ScKSe2 (#166), neutral H interstitial, relative to the pure elements, supercell of 28 atoms; HSE06 (remark: doubtful: it includes the strain energy of another functional's geometry); formation energy 2.22 eV
Mo3TiSTe7 (#6), neutral Te monovacancy (site 7 of 7), relative to the pure elements, supercell of 24 atoms; LDA (remark: doubtful: it includes the strain energy of another functional's geometry); formation energy 3.17 eV
Sn4Si4C5Ge3 (#1), neutral Si monovacancy (site 1 of 4), relative to the pure elements, supercell of 32 atoms; HSE06 (remark: doubtful: it includes the strain energy of another functional's geometry); formation energy -0.55 eV
AgZr4Hf (#123), neutral Hf monovacancy, relative to the pure elements, supercell of 24 atoms; optB88-vdW (remark: doubtful: it includes the strain energy of another functional's geometry); formation energy 2.06 eV